When vacancy-mediated tungsten diffusion in TiRu (space group Pm-3m, #221) (occupying the Ru lattice site, associated with a missing Ru atom) is calculated with PBEsol on r2SCAN geometries (remark: not checked against measurements; an upper bound; activation energies built on it missed their lab check), the migration barrier (in all three dimensions) is 4.24 eV and the top of the highest hop in which the guest moves (above the lowest guest-vacancy pair) is 3.71 eV.
We ran rev-vdW-DF2//r2SCAN+rVV10 on a full inhibitor layer of bis(dimethylamino)dimethylsilane (bound by SiMe2(NMe2)2 + H* → SiC4H12N* + C2H7N) on amorphous Ta2O5 surface with an OH density of 4.7 nm⁻² (1.27 nm² supercell, coverage of 3.1 molecules/nm²) (remark: r2SCAN+rVV10 missed its lab check on layers' densities and losses; one patch of a glass that a learned potential made; the slab has a lower form) and found that its mean reaction energy per molecule is -1.13 eV and its reaction energy of putting back the most weakly held molecule is -0.72 eV.
We ran hybrid DFT (HSE06) on a germanium interstitial in InGaZnO4 (indium gallium zinc oxide) (space group P2/m, #10) (cation-ordered cell, lowest-energy image of the migration path) (remark: a rival form or path lies close; not checked against measurements) and found that its lowest principal value of the elastic dipole (positive if it expands the crystal) (charge +2, Fermi level at the valence band top) is 18.1 eV, its middle principal value of the elastic dipole (positive if it expands the crystal) (charge +2, Fermi level at the valence band top) is 21.0 eV and its highest principal value of the elastic dipole (positive if it expands the crystal) (charge +2, Fermi level at the valence band top) is 42.6 eV.
When thermal ALD of TaSi2 on Si-terminated TaSi2(10-12) from Ta(CH3)3Cl2, then SiH4 (doses: 10 Pa for 2 s then 100 Pa for 10 s, with 5 s purges) is calculated with a mean-field microkinetic model on RPBE//rev-vdW-DF2 (worse than guessing on published processes) (remark: this model missed its lab check; the model has no sink for the precursor's carbon, so any that stays limits growth; saturation is unsure, as dense layers rebuild the surface; no growth of TaSi2; that may be false, as this functional puts deposition too far uphill), the net Si growth per cycle (400 °C) is 0.00 atoms/nm² and the net Ta growth per cycle (400 °C) is 0.00 atoms/nm².
We ran ωB97M-V/SMD//B3LYP-D4 with no outer waters on aqueous [PtCl2(OH)4]²⁻ (octahedral, singlet) and found that its intrinsic atomic orbital charge on Pt is 1.56 e, its mean intrinsic atomic orbital charge per Cl ligand is -0.61 e, its mean intrinsic atomic orbital charge per hydroxide ligand is -0.59 e and its intrinsic atomic orbital charge on the most positive H is 0.374 e.
We ran r2SCAN+rVV10 on the reaction BH3(g) → BH2* + H* (dissociative adsorption) at the two atoms of one dimer (bare Si and bare Si) on clean Si(001)-(2×1) with one As substituted at the closest like top-layer site that is not bonded to the reaction site (periodic surface cell, 2.36 nm²) and found that its zero-point correction to the activation barrier (from the adsorbed state) is -0.04 eV, its zero-point correction to the transition-state energy (relative to the separated reactants) is 0.06 eV, its zero-point correction to the adsorption energy before reaction is 0.10 eV and its zero-point correction to the reaction energy (from the separated reactants to the product) is 0.07 eV.
We ran binary-encounter-Bethe (BEB) theory on Hartree-Fock orbitals with an ωB97M-V threshold on gaseous TaBr2 (name: tantalum dibromide) (remark: not checked against measurements; Hartree-Fock's electronic state may differ from DFT's; a ground state's spin is unsure) and found that its total electron-impact ionization cross section at 8 eV is 0.0276 Å², its total electron-impact ionization cross section at 10 eV is 0.724 Å², its total electron-impact ionization cross section at 12 eV is 1.45 Å², its total electron-impact ionization cross section at 15 eV is 4.00 Å², its total electron-impact ionization cross section at 20 eV is 7.53 Å² and its total electron-impact ionization cross section at 30 eV is 11.3 Å².
When the reaction O-[C3H9Si]* + HfI4 → O-HfI3* + [C3H9Si]I at a full inhibitor layer of (dimethylamino)trimethylsilane (bound by SiMe3(NMe2) + H* → SiC3H9* + C2H7N; 2.5 per nm²) on amorphous HfO2 surface with an OH density of 6.7 nm⁻² (simulation cell cross-section 1.19 nm²) is calculated with rev-vdW-DF2//r2SCAN+rVV10 (remark: not checked against measurements; one patch of a glass that a learned potential made), the reaction energy (from the separated reactants to the separated products) is -0.25 eV.
When an H atom (neighbours Zn at 1.60 Å (which has 4 O); nearest O at 2.30 and 2.45 Å) at interstitial H (charge 0; as H on metal; nearest metals Zn at 1.6 Å, Ga at 2.6 Å, Zn at 3.2 Å, Ga at 3.4 Å and In at 3.4 Å) in a-InGaZnO (In:Ga:Zn = 1:2:1) is calculated with HSE06 on r2SCAN geometries (remark: a learned potential made the glass; the structure isn't a minimum in HSE06; this form is never the stable one in HSE06), the net s spin on the atom (in its PAW sphere) is 0.224 electrons.
We ran optB88-vdW//r2SCAN+rVV10 on an inhibitor layer of bis(dimethylamino)dimethylsilane (bound by SiMe2(NMe2)2 → SiC6H17N2* + ½ H2) on bare Mo(110) (1.54 nm² cell) (remark: r2SCAN+rVV10 missed its lab check on layers' densities and losses; the full layer is bonded otherwise than a lone molecule) and found that its reaction energy per added molecule (from 1.3 to 2 per nm²) is -0.72 eV.
We ran DFT (r2SCAN) on an O atom (bonded to 1 In, 2 Ga and 1 Zn; 2.74 Å from the defect) at an O vacancy holding two H (charge 0; as two H on metals; the missing O was bonded to 2 In, 1 Ga and 1 Zn; nearest metals Zn at 1.9 Å, Ga at 2.1 Å, In at 2.5 Å, In at 3.1 Å and In at 3.6 Å) in a-InGaZnO (In:Ga:Zn = 3:2:1) (remark: such values missed their lab check; a learned potential made the glass) and found that its quadrupole coupling C_Q of ¹⁷O is 1.54 MHz and its field-gradient asymmetry η is 0.30.
We ran HSE06 on r2SCAN geometries on a Ga atom (neighbours O at 1.83, 1.89, 1.89 and 2.06 Å; nearest metal In at 2.96 Å; 1.69 Å from the defect) at an O vacancy (charge +1; the missing O was bonded to 3 In and 1 Ga; nearest metals Ga at 1.7 Å, In at 1.9 Å, In at 2.4 Å, In at 3.2 Å and Ga at 3.4 Å) in amorphous In-Ga oxide (In:Ga = 3:1) (remark: a learned potential made the glass; it may ionize in a larger cell; this form is never the stable one in HSE06) and found that its net s spin on the atom (in its PAW sphere) is 0.042 electrons, its net p spin on the atom (in its PAW sphere) is 0.047 electrons and its net d spin on the atom (in its PAW sphere) is 0.011 electrons.
When the short-circuited Rh/PbTiO3/Rh heterostructure (tetragonal P4mm film, all layers (001)-oriented) (17 cation planes thick, ending in TiO2, fcc Rh strained to fit the film, abrupt single-domain model) is calculated with PBEsol with a finer k-mesh on r2SCAN+rVV10 geometries (remark: the same calculation in r2SCAN+rVV10 missed its lab check; carriers spilled into the film in r2SCAN+rVV10, so barriers and fields reflect a pinned band edge, not the interface; includes any change in the interface's bonding), the change in the electron barrier on polarization switching (pointing away from the electrode minus toward it) is 0.78 eV.
We ran r2SCAN-D4//ωB97X-D3(BJ) on the gas-phase dissociative ionization e⁻ + EtCpH → C5H5⁺ (SMILES [C]1=CC=CC1) + C2H5 + 2 e⁻ (parent molecule: 1-ethylcyclopentadiene) (remark: a ground state's spin is unsure) and found that its thermochemical threshold energy at 0 K is 12.57 eV.
We ran r2SCAN+rVV10 on (1,3-cyclohexadiene)(p-cymene)ruthenium adsorbed on a full inhibitor layer of bis(dimethylamino)dimethylsilane (bound by SiMe2(NMe2)2 + H* → SiC4H12N* + C2H7N; 2.1 per nm²), less one molecule per cell, on amorphous SiO2 surface with an OH density of 4.1 nm⁻² (simulation cell cross-section 1.45 nm²) (remark: one patch of a glass that a learned potential made; the reference layer relaxed to a lower form; the slab has a lower form) and found that its shortest distance from the molecule's C to an inhibitor's H is 2.71 Å, its height of the precursor's Ru above the undisturbed layer's top heavy atom is 0.0 Å and its net Bader charge of the adsorbed molecule is 0.02 e.
When an extra Ga atom in OSG (SiCOH) with a methyl group on every Si (in charge state +1, mean value across supercells) is calculated with r2SCAN+rVV10 on r2SCAN geometries (remark: not checked against measurements; the glass is a bond-switching model), the barrier to migrate 10 Å from its lowest site is 0.84 eV.